| Crystal | Space group | System | Functional | Result |
|---|---|---|---|---|
| Au₁₆Ag₁₇Sr₂₀ | Cm | - | r2SCAN+rVV10 | Wulff-averaged surface energy 0.68 J/m²; proportion of the equilibrium particle surface occupied by the dominant facet type 32 %; equilibrium morphology flatness 1.94; elongation of the crystal's equilibrium form 1.04; formation energy of a 5 nm nanoparticle -0.336 eV per atom |
| Ta₇Li₂Se₁₂ | P3̄1m | - | r2SCAN | Wulff-averaged surface energy 0.58 J/m²; proportion of the equilibrium particle surface occupied by the dominant facet type 54 %; equilibrium morphology flatness 2.37; elongation of the crystal's equilibrium form 1; formation energy of a 5 nm nanoparticle -0.890 eV per atom |
| LaPd2 | I4/mmm | - | r2SCAN | Wulff-averaged surface energy 1.03 J/m²; proportion of the equilibrium particle surface occupied by the dominant facet type 30 %; equilibrium morphology flatness 1.39; elongation of the crystal's equilibrium form 1; sphericity of the Wulff shape 0.92; formation energy of a 5 nm nanoparticle -0.649 eV per atom |
| scheelite-type sodium rhenate(VII) | - | - | r2SCAN | Wulff-averaged surface energy 0.23 J/m²; proportion of the equilibrium particle surface occupied by the dominant facet type 39 %; equilibrium morphology flatness 1; elongation of the crystal's equilibrium form 1.06; sphericity of the Wulff shape 0.94; formation energy of a 5 nm nanoparticle -1.958 eV per atom |
| TaZrC₂ | R3̄m | - | r2SCAN | Wulff-averaged surface energy 1.67 J/m²; proportion of the equilibrium particle surface occupied by the dominant facet type 100 %; equilibrium morphology flatness 1; elongation of the crystal's equilibrium form 1.01; sphericity of the Wulff shape 0.81; formation energy of a 5 nm nanoparticle -0.712 eV per atom |
| titanium disulphide (TiS₂) | Pnma | - | r2SCAN+rVV10 | Wulff-averaged surface energy 0.54 J/m²; proportion of the equilibrium particle surface occupied by the dominant facet type 44 %; equilibrium morphology flatness 1.67; elongation of the crystal's equilibrium form 1.44; sphericity of the Wulff shape 0.86; formation energy of a 5 nm nanoparticle -1.387 eV per atom |
| Zr₄RbCl₅ | P2₁/m | - | r2SCAN+rVV10 | Wulff-averaged surface energy 0.25 J/m²; proportion of the equilibrium particle surface occupied by the dominant facet type 77 %; equilibrium morphology flatness 5.92; elongation of the crystal's equilibrium form 1.13; sphericity of the Wulff shape 0.54; formation energy of a 5 nm nanoparticle -1.599 eV per atom |
| K2NaSc4Cu5Sn5 | P3m1 | - | r2SCAN+rVV10 | Wulff-averaged surface energy 0.37 J/m²; proportion of the equilibrium particle surface occupied by the dominant facet type 75 %; equilibrium morphology flatness 5.98; elongation of the crystal's equilibrium form 1 |
| ZrY₆N₆F₂ | R3̄m | - | r2SCAN+rVV10 | Wulff-averaged surface energy 0.66 J/m²; proportion of the equilibrium particle surface occupied by the dominant facet type 68 %; equilibrium morphology flatness 4.53; elongation of the crystal's equilibrium form 1; sphericity of the Wulff shape 0.61; formation energy of a 5 nm nanoparticle -2.313 eV per atom |
| Zr2BeGe3Se | P4/nmm | - | r2SCAN | Wulff-averaged surface energy 0.67 J/m²; proportion of the equilibrium particle surface occupied by the dominant facet type 63 %; equilibrium morphology flatness 3.69; elongation of the crystal's equilibrium form 1; sphericity of the Wulff shape 0.71; formation energy of a 5 nm nanoparticle -0.646 eV per atom |
| IrPt₂RbSe₆ | P3̄1m | - | r2SCAN+rVV10 | Wulff-averaged surface energy 0.46 J/m²; proportion of the equilibrium particle surface occupied by the dominant facet type 49 %; equilibrium morphology flatness 2.87; elongation of the crystal's equilibrium form 1; sphericity of the Wulff shape 0.78; formation energy of a 5 nm nanoparticle -0.464 eV per atom |
| CrB-type yttrium monosilicide | - | - | PBEsol | Wulff-averaged surface energy 1.29 J/m²; proportion of the equilibrium particle surface occupied by the dominant facet type 55 %; equilibrium morphology flatness 1.03; elongation of the crystal's equilibrium form 1.17; sphericity of the Wulff shape 0.90; formation energy of a 5 nm nanoparticle -0.704 eV per atom |
| LaFrF₄ | Pnma | - | r2SCAN | Wulff-averaged surface energy 0.34 J/m²; proportion of the equilibrium particle surface occupied by the dominant facet type 34 %; equilibrium morphology flatness 1.22; elongation of the crystal's equilibrium form 1.16; sphericity of the Wulff shape 0.90; formation energy of a 5 nm nanoparticle -3.891 eV per atom |
| KSc5As4Te2 | P-3m1 | - | r2SCAN | Wulff-averaged surface energy 0.53 J/m²; proportion of the equilibrium particle surface occupied by the dominant facet type 83 %; equilibrium morphology flatness 1.18; elongation of the crystal's equilibrium form 1; sphericity of the Wulff shape 0.84; formation energy of a 5 nm nanoparticle -1.404 eV per atom |
| ReNbBaO₇ | R3̄ | - | r2SCAN | Wulff-averaged surface energy 0.26 J/m²; proportion of the equilibrium particle surface occupied by the dominant facet type 52 %; equilibrium morphology flatness 1.84; elongation of the crystal's equilibrium form 1; sphericity of the Wulff shape 0.83; formation energy of a 5 nm nanoparticle -2.536 eV per atom |
| BaC₃F | P3̄m1 | - | r2SCAN | Wulff-averaged surface energy 0.70 J/m²; proportion of the equilibrium particle surface occupied by the dominant facet type 62 %; equilibrium morphology flatness 3.8; elongation of the crystal's equilibrium form 1; sphericity of the Wulff shape 0.71; formation energy of a 5 nm nanoparticle -1.206 eV per atom |
| Cu₃Ru₄NiH₂ | P3m1 | - | r2SCAN | Wulff-averaged surface energy 0.56 J/m²; proportion of the equilibrium particle surface occupied by the dominant facet type 82 %; equilibrium morphology flatness 8.21; elongation of the crystal's equilibrium form 1; sphericity of the Wulff shape 0.48 |
| HgTe₄ | P3₁21 | - | r2SCAN+rVV10 | Wulff-averaged surface energy 0.31 J/m²; proportion of the equilibrium particle surface occupied by the dominant facet type 48 %; equilibrium morphology flatness 1; elongation of the crystal's equilibrium form 1.83; sphericity of the Wulff shape 0.87; formation energy of a 5 nm nanoparticle 0.032 eV per atom |
| TlNi₁₁Nb₃Sb₂ | P4/mmm | - | r2SCAN | Wulff-averaged surface energy 0.64 J/m²; proportion of the equilibrium particle surface occupied by the dominant facet type 75 %; equilibrium morphology flatness 5.74; elongation of the crystal's equilibrium form 1; sphericity of the Wulff shape 0.58; formation energy of a 5 nm nanoparticle -0.088 eV per atom |
| Nb₃HfGe₄Sb₃Te | P4mm | - | r2SCAN | Wulff-averaged surface energy 0.63 J/m²; proportion of the equilibrium particle surface occupied by the dominant facet type 65 %; equilibrium morphology flatness 3.91; elongation of the crystal's equilibrium form 1; sphericity of the Wulff shape 0.69; formation energy of a 5 nm nanoparticle -0.295 eV per atom |
| Yb2C | P-3m1 | face: (0 0 1) | r2SCAN | Wulff-averaged surface energy 0.73 J/m²; proportion of the equilibrium particle surface occupied by the dominant facet type 31 %; equilibrium morphology flatness 1.69; elongation of the crystal's equilibrium form 1; formation energy of a 5 nm nanoparticle 0.035 eV per atom; area fraction of {0001} facets in the Wulff shape 29 % |
| PaTlO₃ | Pm3̄m | - | r2SCAN | Wulff-averaged surface energy 0.85 J/m²; proportion of the equilibrium particle surface occupied by the dominant facet type 57 %; equilibrium morphology flatness 1; elongation of the crystal's equilibrium form 1; sphericity of the Wulff shape 0.92; formation energy of a 5 nm nanoparticle -2.831 eV per atom |
| B2 GaRu | - | - | r2SCAN | Wulff-averaged surface energy 1.93 J/m²; equilibrium morphology flatness 1; elongation of the crystal's equilibrium form 1; sphericity of the Wulff shape 0.93; formation energy of a 5 nm nanoparticle -0.115 eV per atom |
| Ru₂FrP₂ | I4/mmm | face: (0 0 1) | r2SCAN | Wulff-averaged surface energy 0.66 J/m²; proportion of the equilibrium particle surface occupied by the dominant facet type 59 %; equilibrium morphology flatness 3.6; elongation of the crystal's equilibrium form 1; sphericity of the Wulff shape 0.72; formation energy of a 5 nm nanoparticle -0.545 eV per atom |